| Formula | System | Functional | Remark | Result |
|---|---|---|---|---|
| Zr replacing Cu at the coincidence interface between the Al-terminated (001) face of θ-phase CuAl2 and a graphene bilayer | 1 solute atom/1.08 nm², supercell matching 3:20 surface cells, rotation θ = 15°, ε(graphene) = 3.5%, -0.4% | r²SCAN+rVV10 | the same calculation in r2SCAN missed its lab check; an idealized interface, with no sites tried inside the graphene; a lower, rearranged form isn't counted | Rice-Wang change in cleavage work per impurity atom (negative when embrittling), impurity left on the CuAl2 side of the cleaved interface -0.16 eV; W_sep(segregated) − W_sep(clean) per unit area, solute on the CuAl2 fracture surface -0.02 J/m2 |
| copper on W sites in the tetragonal WSi2(110) / N-terminated TiN(111) coincidence interface | area per solute 0.71 nm², supercell with 4:9 surface cells, rotation angle 0.2°, in-plane strains in TiN of 1.2% and 0.4% | r²SCAN | this method missed its lab check; an idealized interface, with no sites tried inside the TiN; the fracture surfaces are metastable | Rice-Wang change in cleavage work per impurity atom (negative when embrittling), impurity left on the TiN side of the cleaved interface -1.02 eV; W_sep(segregated) − W_sep(clean) per unit area, solute on the TiN fracture surface -0.23 J/m2 |
| interstitial O at the coincidence interface of C54 TiSi2(001) with bcc Ta(110) | one solute per 1.18 nm² of interface, 6:15 commensurate surface cells, twist angle 10.7°, in-plane strains of 1.6% and 0.2% in Ta, axes chosen so that a < b < c | r²SCAN | this method missed its lab check; an idealized interface, with no sites tried inside the Ta; the conductor would break within itself first | change in ideal work of separation per segregant atom, Rice-Wang thermodynamic model, segregant on the Ta fracture surface (negative if embrittling) -1.36 eV; solute-induced change in work of separation, with the solute on the Ta side after fracture -0.18 J/m2 |
| Ru-doped Σ7 (321)[-111] symmetric tilt grain boundary in fcc Ir | solute coverage of one atom per 0.83 nm² | r²SCAN | only its sign was checked against measurements | Rice-Wang strengthening energy per solute atom (positive = strengthening, negative = embrittling), solute in its most stable site on either fracture surface -0.05 eV; change in the Griffith work of interfacial separation due to the solute (most stable site on either fracture surface) -0.01 J/m2 |
| Al-for-Ta substitution at the (10-12) twin interface in WC-type TaN | solute coverage of one atom per 0.69 nm² | GGA-PBEsol | not checked against measurements | solute-induced change in the work of separation per solute atom in the Rice-Wang model, solute staying where cleavage leaves it (negative = embrittling) -0.57 eV |